Computed values

r2SCAN predicts that Va<sub>Ca</sub><sup>0</sup> in hexagonal CaIn<sub>3</sub> (space group P6<sub>3</sub>/mmc) (24-atom supercell) has an average outward displacement of the defect's nearest neighbors of -0.140 angstrom and a largest atomic shift in the host crystal of 0.158 angstrom.
r2SCAN gives Va<sub>Sn</sub><sup>0</sup> (site 1 of 6) in monoclinic ordered Sn<sub>0.375</sub>Si<sub>0.125</sub>Ge<sub>0.5</sub> (space group Cm) (48-atom supercell) (remark: doubtful: a label or description may not fit the structure that was computed) an average outward displacement of the defect's nearest neighbors of -0.742 angstrom.
r2SCAN gives Ga<sub>In</sub><sup>0</sup> (site 1 of 2) in monoclinic In<sub>4</sub>GaTe<sub>3</sub>Se<sub>2</sub> (space group C2/m) (30-atom supercell) an average outward displacement of the defect's nearest neighbors of 0.012 angstrom and a largest atomic shift in the host crystal of 0.054 angstrom.
PBEsol predicts that a neutral Sr vacancy in Sr2AlSbO6 (space group Fm-3m) (40-atom cell) has an average outward displacement of the defect's nearest neighbors of 0.098 angstrom and a largest atomic shift in the host crystal of 0.099 angstrom.
r2SCAN gives Va<sub>Au</sub><sup>0</sup> (next to 1 Au and 2 Ge) in orthorhombic Ba<sub>2</sub>Au<sub>3</sub>Ge (space group Pmm2) (24-atom supercell) an average outward displacement of the defect's nearest neighbors of 0.057 angstrom and a largest atomic shift in the host crystal of 0.086 angstrom.
r2SCAN predicts that Sc<sub>Li</sub><sup>0</sup> in rhombohedral LiScTi<sub>2</sub>O<sub>6</sub> (space group R3) (40-atom supercell) has an average outward displacement of the defect's nearest neighbors of -0.058 angstrom and a largest atomic shift in the host crystal of 0.108 angstrom.
PBEsol predicts that Va<sub>Se</sub><sup>0</sup> (next to 1 Ag and 3 Sn) in rhombohedral Ag<sub>2</sub>CoSn<sub>3</sub>Se<sub>8</sub> (space group R-3m) (28-atom supercell) has an average outward displacement of the defect's nearest neighbors of -0.234 angstrom and a largest atomic shift in the host crystal of 1.149 angstrom.
HSE06 gives Va<sub>O</sub><sup>0</sup> in rhombohedral MgSnC<sub>2</sub>O<sub>6</sub> (space group R-3) (40-atom supercell) an average outward displacement of the defect's nearest neighbors of -0.145 angstrom and a largest atomic shift in the host crystal of 0.480 angstrom.